Simulation summary

compound	system	method	remark	result
Sn(NMe2)4 adsorbed on α-cristobalite SiO2(101) with 4.9 single silanols per nm²	coverage 0.61 per nm², intact	r²SCAN+rVV10	-	net QTAIM charge of the adsorbate 0.19 e; adsorption-induced vacuum level shift -1.18 eV
am-Al₂O₃ with a surface OH concentration of 7.2 per nm²	C atom (bonded to 3 H and C; one of 2 alike) of intact adsorbed SiH3(NEt2), adsorbate coverage of 0.90 per nm²	r²SCAN ΔSCF on r²SCAN+rVV10 geometries	not checked against measurements; one small patch, and a learned potential made the glass; the surface is metastable, as it has a lower form	core-level C 1s binding-energy shift (relative to C bonded to 3 H and C in gaseous SiH3(NEt2)) -0.29 eV; initial-state part of the C 1s shift (relative to C bonded to 3 H and C in gaseous SiH3(NEt2)) 0.50 eV; final-state (screening) part of the C 1s shift (relative to C bonded to 3 H and C in gaseous SiH3(NEt2)) -0.79 eV